* PdCm4O7 [P-1, triclinic]: DFT (r2SCAN) volume per atom 14.7 A^3/atom
* Y3Mg3AgGa2 [P-62m, hexagonal]: DFT (r2SCAN) per-atom electron population of the occupied Ga(4p) states 3.0, occupied Ga 4p band centre relative to E_F -1.50 eV
* YScSb2 [Pmmn, orthorhombic]: r2SCAN+rVV10 Bader volume averaged over Y sites 16.5 Å3, Bader volume averaged over Sc sites 12.5 Å3, Bader volume averaged over Sb sites 40.2 Å3
* KAu2AsS4 [I222, orthorhombic]: r2SCAN+rVV10 shifted to the HSE06 gap n_a(589 nm) 2.84, RI at 589 nm (along b) 2.80, refractive index at 589 nm for light polarized along c 2.59
* MgZr2TiN [P4/mmm, tetragonal]: DFT (r2SCAN) real dielectric function ε_1(633 nm) 3.2, imaginary dielectric function ε_2(633 nm) 18
* Y3Ir2PtIn2Sn [Amm2, orthorhombic]: DFT (r2SCAN) reflectance at 450 nm 51 %, reflectance at 550 nm 47 %, reflectance at 633 nm 45 %, reflectance at 650 nm 47 %
* Ta2PtSe4S2 [C2/m, monoclinic]: r2SCAN+rVV10 S NQCC (absolute value) 3.06 MHz, highest pure quadrupole resonance frequency of sulfur 1.67 MHz
* SrCuP2 [Fmm2, orthorhombic]: DFT (r2SCAN) real dielectric function ε_1(633 nm) 1.5, imaginary dielectric function ε_2(633 nm) 7.7
* SiH [P-3m1, trigonal]: r2SCAN+rVV10 nearest-neighbour Si–H distance 1.49 Å
* RbBaYCl6 [P-31c, trigonal]: r2SCAN+rVV10 Ba NQCC (absolute value) 39.0 MHz, highest pure quadrupole resonance frequency of barium 19.5 MHz, V_zz at the Y nucleus 1.04 ×10²¹ V/m², EFG asymmetry parameter η at the Y site 0.00, V_zz at the Cl nucleus 3.18 ×10²¹ V/m², EFG asymmetry parameter η at the Cl site 0.79
* Mg2Pd6Te [P-62m, hexagonal]: DFT (r2SCAN) V_zz at the Mg nucleus 1.31 ×10²¹ V/m², EFG asymmetry parameter η at the Mg site 0.00, Mg NQCC (absolute value) 6.32 MHz, highest pure quadrupole resonance frequency of magnesium 1.90 MHz, V_zz at the Te nucleus 8.72 ×10²¹ V/m², EFG asymmetry parameter η at the Te site 0.00
* lanthanum fluoride selenide [P-6m2, hexagonal]: DFT (r2SCAN) per-atom electron population of the occupied La(5d) states 1.4, occupied La 5d band centre relative to the VBM -3.25 eV, per-atom electron population of the occupied La(4f) states 0.2, occupied La 4f band centre relative to the VBM -2.44 eV, per-atom electron population of the occupied Se(4p) states 4.7, occupied Se 4p band centre relative to the VBM -1.26 eV
* RbSrPuBr6 [P-31c]: r2SCAN+U nearest-neighbour Pu–Br distance 2.89 Å, nearest-neighbour Sr–Br distance 3.05 Å, nearest-neighbour Rb–Br distance 3.46 Å
* Li4TiTe3O12 [P2, monoclinic]: hybrid DFT (HSE06) calculated E_g 3.20 eV
* FrYTe2 [R-3m, rhombohedral]: r2SCAN+rVV10 VB1–VB2 splitting 0.00 eV
* Sr2TiRuO6 [P4/mmm, tetragonal]: DFT (r2SCAN) Bader volume averaged over Sr sites 15.6 Å3, Bader volume averaged over Ti sites 6.7 Å3, Bader volume averaged over Ru sites 10.1 Å3, Bader volume averaged over O sites 12.1 Å3